cubic In2O3, Mg dopant on an In site, charge 0, spin 1/2, on the In site with 6 O at a mean 2.19 Å, about C2 symmetry, nucleus: In with 6 O at 2.12 to 2.24 Å, 4.99 Å from the atom with the most spin, mean of 2 alike | r2SCAN on HSE06 geometries (remark: a lower, rearranged state exists) | quadrupole coupling eQVzz/h of ¹¹⁵In -119 MHz | net spin on the atom (in its Voronoi cell) 0.000 electrons
InGaZnO4 (space group P2/m), vacancy of In, Ga and Zn ordered in rows, charge 0, spin 1/2, on the In site with 6 O at a mean 2.19 Å, about C1 symmetry, nucleus: In with 6 O at 2.08 to 2.39 Å, 3.13 Å from the atom with the most spin | DD-PBE0 on HSE06 geometries (remark: the state is in doubt) | quadrupole coupling eQVzz/h of ¹¹⁵In 209 MHz | net spin on the atom (in its Voronoi cell) -0.001 electrons